First-principles data

With hybrid DFT (HSE06), we obtain for O_i in low-density a-InGaZnO4 (ρ = 5.24 g/cm³) (peroxide-type site, coordination in charge state 0: O_a (Zn 2.11 Å, In 2.21 Å), O_b (Ga 1.90 Å, In 2.25 Å)) (remark: a learned potential made the glass; not checked against measurements, and a related check on crystals missed; one site in one model) a transition level (-2/0) above Ev of 1.39 eV.

With DFT (PBEsol), we obtain for the band of the umbrella of CH3 bonded to N (4 modes per cell) at the reacting site after the step O-H* + SiMe2(NMe2)2 → O-SiMe(NMe2)2* + CH4 on α-cristobalite SiO2(101) with 4.9 single silanols per nm² (1.6 nm² cell) (remark: not checked against measurements; the product may have lower forms) a per-cell infrared absorption intensity for light polarized normal to the surface of 3.8 km/mol.